Calculations on a free-standing (100) slab of polar orthorhombic (Pca21) HfO2 with 6 cation layers (polar axis c, 1×2 cell, bare, doped with 2 Sm for Hf and 1 O vacancy per 51 Å² cell, dopants in the middle layers) with LDA on r2SCAN+rVV10 geometries (remark: not checked against measurements; the doped film is only metastable; includes a rearrangement of a face) yield a ΔE_sol for host + bixbyite Sm2O3 → Sm-doped host + monoclinic HfO2 of 0.742 eV per Sm and an absolute change in vacuum-level offset upon doping of 0.64 eV.
Calculations on a free-standing slab model of the anatase (I41/amd) TiO2 (101) surface containing 6 cation layers (2×1 cell, bare, doped with 2 Sm for Ti and 1 O vacancy per 39 Å² cell, dopants in the second cation layer) with PBEsol on r2SCAN+rVV10 geometries (remark: not checked against measurements) yield a solution energy (taking up bixbyite Sm2O3 and giving off rutile TiO2) of 0.687 eV per Sm and a doping-induced change in the vacuum level difference (dopant-side surface minus opposite surface) of -0.54 eV.